Calculated properties

| Formula | Space group | Case | Functional | Remark | Result |
|---|---|---|---|---|---|
| TiPd4Al3 | R-3m | (11-20) surface plane, d_slab = 8.7 Å | DFT-r2SCAN | - | mean NN distance 2.592 Å; slab thickness d between the centres of the outermost atoms 6.676 Å; min. internuclear distance 2.546 Å |
| CuAuO2 | P63/mmc | S substituting for O, 1 in 16 | r2SCAN+rVV10 | doubtful: it includes the strain energy of another functional's geometry | substitution energy 1.93 eV |
| ScHf4Zn5 | P4/mmm | Ti substituting for Sc, 1 in 4 | DFT-PBEsol | - | substitution energy 0.46 eV |
| Ag5Al | - | (11-20)-oriented slab, approximately 9 Å thick, {110} in cubic notation, with cadmium replacing the outermost silver | DFT-r2SCAN | - | D(E) averaged from about 0.2 eV below to about 0.2 eV above EF 0.307 states/eV per atom |
| K2VFCl4 | P4/mmm | neutral Va_F, 32-atom supercell | r2SCAN+rVV10 | - | D(E) averaged from about 0.4 eV below to about 0.4 eV above EF 0.292 states/eV per atom; DOS spin polarization near EF 100 %; total magnetic moment per cell 9 μB; maximum site-projected spin moment 1.804 μB |
| Y4Bi3 | I-43d | neutral Y_i, 28-atom supercell | r2SCAN+SOC | - | D(E) averaged from about 0.4 eV below to about 0.4 eV above EF 0.884 states/eV per atom |
| CoB2SnO6 | R-3 | - | DFT-HSE06 | - | calculated largest spacing between adjacent energy levels near the Fermi level 4.404 eV; calculated HOMO-LUMO energy gap ΔEHL 4.404 eV; maximum site-projected spin moment 2.732 μB |
| MoNi2Si3 | R3m | - | r2SCAN+SOC | - | D(E) averaged from about 0.4 eV below to about 0.4 eV above EF 0.454 states/eV per atom |